r2SCAN gives C$_{12}$H$_{16}$Cl$_{3}$Cu$_{3}$N$_{4}$ (P-1) a r²SCAN energy gap without spin-orbit interaction of 1.28 eV. r2SCAN gives Y2Ni17 (P63/mmc) a formation energy per atom of -0.2 eV atom⁻¹. r2SCAN predicts that Ag$_{3}$MnCr$_{8}$S$_{16}$ (R3m) has a formation energy per atom of -0.9 eV atom⁻¹. r2SCAN gives Pr$_{3}$Ni$_{6}$Ga$_{2}$ (Im-3m) a Ni site magnetic moment without 4f moments of 0.04 Bohr magnetons. r2SCAN gives Mg$_{3}$Ga$_{9}$Al$_{2}$ (Immm) a shortest Ga–Ga distance of 2.57 Å, a closest Ga–Al contact distance of 2.70 Å and a closest Mg–Ga contact distance of 2.96 Å. r2SCAN gives BiZrS$_{2}$ (R-3m) a Zr quadrupolar coupling constant C$_{Q}$ (absolute value) of 18.2 MHz, a highest-frequency Zr NQR line of 5.45 MHz, an electric field gradient V$_{zz}$ at S of 5.41 ×10²¹ V/m², a (V$_{xx}$ − V$_{yy}$)/V$_{zz}$ at the S site of 0.00, a S quadrupolar coupling constant C$_{Q}$ (absolute value) of 9.08 MHz and a highest-frequency S NQR line of 4.54 MHz. r2SCAN+U gives NaMnSi$_{2}$O$_{6}$ (C2/c) a J$_{s}$ of 0.44 T. r2SCAN with spin–orbit coupling predicts that Rb$_{5}$LaO$_{4}$ (Pmmn) has a valence-band spin splitting Δ$_{v}$ of 0.00 meV, a spin-splitting parameter α of the valence band of 0.00 eV Å, a conduction-band spin splitting Δ$_{c}$ of 0.00 meV and a linear spin-splitting coefficient of the conduction band of 0.00 eV Å. r2SCAN+U gives Sr$_{2}$MnMoO$_{6}$ (I4/m) a density of states effective mass for electrons of 4.5 m₀, an effective conduction band density of states (300 K) of 2.4e+20 cm⁻³, a spacing of the two lowest conduction bands in the spin channel of the CBM of 0.00 eV, a hole eff. mass of 1.0 m₀, a density-of-states mass m$_{d}$* for holes of 3.8 m₀ and a valence-band effective DOS at 300 K of 1.9e+20 cm⁻³. r2SCAN gives CaHfTiPt$_{2}$ (I-4m2) a mean Bader atomic volume of calcium of 14.5 Å^3, a mean Bader atomic volume of hafnium of 15.6 Å^3, a mean Bader atomic volume of titanium of 11.9 Å^3 and a mean Bader atomic volume of platinum of 32.5 Å^3. r2SCAN gives Ca$_{3}$RhIn (Fmmm) a calculated energy gap of 0.0 eV. r2SCAN predicts that Ni2FeGe (P21/m) has a Fermi-level density of states of 0.61 per eV per atom. HSE06 gives lanthanum cobalt manganite (C2/m) a calculated energy gap of 2.3 eV. r2SCAN gives ZrAgB (Cmcm) an intensity reflection coefficient at 450 nm of 46 %, an intensity reflection coefficient at 550 nm of 45 %, an intensity reflection coefficient at 633 nm of 48 % and an intensity reflection coefficient at 650 nm of 50 %. r2SCAN predicts that Y5AlSe4 (I4/m) has an ω$_{p}$ of 3.68 eV, a Fermi velocity v$_{F}$ (rms) of 6.46 ×10⁵ m/s, a ρλ of 23.7 ×10⁻¹⁶ Ω m², a minimum plasma frequency of 3.43 eV, a max. plasma freq. of 4.14 eV and a resistivity × MFP along the best axis of 19.2 ×10⁻¹⁶ Ω m². r2SCAN predicts that LaZn$_{13}$ (Fm-3c) has a σ$_{abs}$/V for a small spherical nanoparticle in water at λ = 400–700 nm of 8.8 μm²/μm³ and a σ$_{abs}$/V for a small spherical nanoparticle in water at λ = 700–1350 nm of 3.5 μm²/μm³.